DFT results

| compound | space group | functional | DOS near EF (about ±0.4 eV) [states/eV per atom] | spin polarization near the Fermi level [%] | maximum atom-resolved spin moment [μ_B] |
|---|---|---|---|---|---|
| MnBiS2 | C2/m | optB86b-vdW | 0.592 | -55.88 | 2.022 |